Calculated properties

When the Ni-Ag-Cu-Sn compound Ni3AgCu2Sn2 (P-4m2) is calculated with DFT (PBEsol), the density of states within about 0.4 eV of the Fermi level is 0.515 states/eV per atom. We ran r2SCAN+SOC on 3R-NbSe2 and found that its density of states within about 0.4 eV of the Fermi level is 0.707 states/eV per atom. We ran DFT (r2SCAN) on a neutral Ga vacancy defect in Ti-Ir-Zn-Ga compound TiIr4Zn2Ga (P4/mmm) (32-atom supercell) and found that its density of states within about 0.4 eV of the Fermi level is 0.339 states/eV per atom. When the Co-Pd-Ni compound Co7Pd2Ni (P3m1) is calculated with DFT (PBEsol), the density of states within about 0.4 eV of the Fermi level is 0.967 states/eV per atom, the spin polarisation near the Fermi level is -60.60 % and the largest spin moment on one atom is 1.815 μB. When a neutral Al-on-Cu antisite in Y-Cu-Al compound YCu3Al2 (P6/mmm) (54-atom supercell) is calculated with hybrid DFT (HSE06), the density of states within about 0.4 eV of the Fermi level is 0.342 states/eV per atom. We ran DFT (PBEsol) on a Zr atom occupying a Ta lattice site in tantalum vanadium carbide Ta2V2C3 (P-1) (substitution level 1/10) and found that its density of states within about 0.4 eV of the Fermi level is 0.489 states/eV per atom. We ran optB86b-vdW on a neutral Ni-on-Ag antisite in Ni-Ag-Al compound Ni2AgAl3 (P3m1) (24-atom supercell) and found that its density of states within about 0.4 eV of the Fermi level is 0.522 states/eV per atom. We ran DFT (r2SCAN) on a neutral In-on-Ga antisite in ordered Hf2In0.5Ga0.5 (P4/mcc) (24-atom supercell) and found that its density of states within about 0.4 eV of the Fermi level is 0.912 states/eV per atom. When an Ir atom occupying a Pt lattice site in Pt-Al compound Pt2Al (Fm-3m) (substitution level 1/16) is calculated with hybrid DFT (HSE06), the density of states within about 0.4 eV of the Fermi level is 0.272 states/eV per atom. When a Ge atom occupying an Al lattice site in Nb-Co-Al compound NbCo4Al (F-43m) (substitution level 1/4) is calculated with WC, the density of states within about 0.4 eV of the Fermi level is 1.362 states/eV per atom, the spin polarisation near the Fermi level is -25.45 %, the net spin moment of the cell is 7.517 μB and the largest spin moment on one atom is 0.526 μB. We ran DFT (PBEsol) on a neutral Sb interstitial in Zr5Sb3 (P63/mcm) (48-atom cell) and found that its density of states within about 0.4 eV of the Fermi level is 0.748 states/eV per atom. We ran DFT (r2SCAN) on ordered Hf1.5Zr0.5O (Imma) and found that its density of states within about 0.4 eV of the Fermi level is 0.446 states/eV per atom. When a W atom occupying a Sc lattice site in Heusler ScPd2Sn (Fm-3m) (substitution level 1/8) is calculated with AM05, the density of states within about 0.4 eV of the Fermi level is 0.474 states/eV per atom. We ran DFT (PBEsol) on La2Ta4SiGe3C2 (I4mm) and found that its density of states within about 0.4 eV of the Fermi level is 0.538 states/eV per atom and its energy of mixing from LaTa2Si2C and LaTa2Ge2C in the P4/mmm structure is -0.723 meV/atom. We ran HISS on ordered MnAl0.5Ga2.5 (C222) and found that its density of states within about 0.4 eV of the Fermi level is 0.317 states/eV per atom, its spin polarisation near the Fermi level is -5.32 % and its largest spin moment on one atom is 4.364 μB. When a Ge atom occupying an In lattice site (site 2 of 2) in iridium indium oxide IrIn8O8 (I4/mmm) (substitution level 1/16) is calculated with DFT (PBEsol), the density of states within about 0.4 eV of the Fermi level is 0.264 states/eV per atom, the net spin moment of the cell is 0.000 μB and the largest spin moment on one atom is 0.000 μB. We ran hybrid DFT (HSE06) on a neutral Cu-on-P antisite in AgCu5P (P4/mmm) (28-atom cell) and found that its density of states within about 0.4 eV of the Fermi level is 0.236 states/eV per atom. We ran DFT-LDA on Ti2VCN2 (I4/mmm) and found that its density of states within about 0.4 eV of the Fermi level is 0.427 states/eV per atom. We ran optB88-vdW on 1T-HfTe2 (P-3m1) and found that its density of states within about 0.4 eV of the Fermi level is 0.237 states/eV per atom. When a neutral Al-on-Ag antisite (14-fold site) in Ag3Zn3Al2 (C2/m) (32-atom cell) is calculated with r2SCAN+rVV10, the density of states within about 0.4 eV of the Fermi level is 0.224 states/eV per atom. We ran DFT (PBEsol) on a neutral O vacancy in Ba2ZrRuO6 (Fm-3m) (30-atom cell) and found that its density of states within about 0.4 eV of the Fermi level is 0.340 states/eV per atom, its spin polarisation near the Fermi level is -63.09 %, its net spin moment of the cell is 6 μB and its largest spin moment on one atom is 1.301 μB. When a neutral Co vacancy defect (next to 4 Ga and 4 Mn) in Mn-Co-Ga compound MnCo3Ga2 (P-3m1) (36-atom supercell) is calculated with DFT (r2SCAN) (remark: doubtful), the density of states within about 0.4 eV of the Fermi level is 0.623 states/eV per atom, the spin polarisation near the Fermi level is -0.15 %, the net spin moment of the cell is 30.03 μB and the largest spin moment on one atom is 3.405 μB. When a neutral In vacancy defect in Y-In-Sn compound Y2InSn2 (P4/mbm) (30-atom supercell) is calculated with GAM, the density of states within about 0.4 eV of the Fermi level is 0.502 states/eV per atom. When a neutral Se vacancy (site 6 of 8) in Hf2ZrTiSe8 (P3m1) (36-atom cell) is calculated with rVV10, the density of states within about 0.4 eV of the Fermi level is 0.417 states/eV per atom. We ran DFT (r2SCAN) on a Ga atom occupying a Sn lattice site (site 1 of 3) in Ca-Nb-Sn compound CaNb6Sn6 (P6/mmm) (substitution level 1/12) and found that its density of states within about 0.4 eV of the Fermi level is 0.534 states/eV per atom. We ran DFT (PBEsol) on a neutral Cr vacancy in TaWCr2 (Fm-3m) (32-atom cell) and found that its density of states within about 0.4 eV of the Fermi level is 0.718 states/eV per atom. We ran DFT (r2SCAN) on an In atom occupying an Ag lattice site in Nb-Mo-Pt-Ag compound NbMo5PtAg (Pmm2) (substitution level 1/4) and found that its density of states within about 0.4 eV of the Fermi level is 0.945 states/eV per atom. We ran r2SCAN+SOC on the La-Pt-Au compound La4Pt3Au (Pmm2) and found that its density of states within about 0.4 eV of the Fermi level is 0.722 states/eV per atom. We ran hybrid DFT (HSE06) on a Zr atom occupying a Sc lattice site in Sc-Pd-Au compound Sc2PdAu (P4/mmm) (substitution level 1/16) and found that its density of states within about 0.4 eV of the Fermi level is 0.541 states/eV per atom. We ran TM on neutral C in an interstitial position in magnesium platinum germanide Mg3Pt12Ge (P4/mmm) (32-atom supercell) and found that its density of states within about 0.4 eV of the Fermi level is 0.554 states/eV per atom. We ran DFT (r2SCAN) on the barium niobium molybdenum oxide Ba2NbMoO6 (Fm-3m) and found that its density of states within about 0.4 eV of the Fermi level is 0.154 states/eV per atom, its spin polarisation near the Fermi level is 45.29 % and its largest spin moment on one atom is 1.728 μB. When Cu substituting for Ni in TiNiSb (F-43m) (1 in 8) is calculated with DFT (PBEsol), the density of states within about 0.4 eV of the Fermi level is 1.249 states/eV per atom.